Y4GaN5 (Immm) was studied in SevenNet-0 (machine-learned potential), where its softest optical mode frequency at q = 0 (negative if unstable) equals -190.9 cm-1.
Within LDA, Zr3Ti3Ge2As (P-62m) (biaxially strained by -1% in the (0001) plane) is found to have a calculated VBM–CBM gap of 0.00 eV.
Within LDA, ordered Al0.5Ga0.5As0.25Sb0.75 (Pmm2) (remark: doubtful: the gap is so narrow that the bands may be inverted) is found to have a CBM effective mass of 0.11 m_0.
Within PBEsol, Cs3F2Br (P-3m1) ((10-10) in-plane biaxial strain of -4.5%, no out-of-plane cell relaxation) (remark: without LO-TO splitting) is found to have a highest phonon wavenumber at q = 0 (without LO–TO splitting) of 219 cm-1.